At the GW (G0W0 from r²SCAN) level, YScAl<sub>2</sub>N<sub>4</sub> (P2/m, #10) (biaxially strained by +2.4% in the (001) plane) shows a calculated band gap of 1.6 eV.